| Crystal | Symmetry | Case | Method | Remark | Result |
|---|---|---|---|---|---|
| β-gallium(III) oxide | C2/m, no. 12 | (Si_Ga + Zn_Ga) complex, charge +1, spin 1/2, on the Ga site with 4 O at a mean 1.84 Å and the Ga site with 4 O at a mean 1.84 Å, about C1 symmetry, nucleus: Ga with 4 O at 1.82 to 1.87 Å, 3.26 Å from the atom with the most spin | hybrid DFT (HSE06) | the isotropic part lacks core polarization | A_iso(⁶⁹Ga) -27.1 MHz; b(⁶⁹Ga) (axial hf term, A∥ = a + 2b) 0.51 MHz |
| the reaction Ti(NH3)CpCl2* → Ti(NH3)CpCl* + Cl* on N/Ti-terminated TiN(100) | - | - | harmonic transition-state theory on rev-vdW-DF2 | this method missed its lab check on barriers | log10 of the forward rate coefficient in s⁻¹ at 200 °C 10.6; log10 of the forward rate coefficient in s⁻¹ at 300 °C 10.9; log10 of the forward rate coefficient in s⁻¹ at 400 °C 11.2 |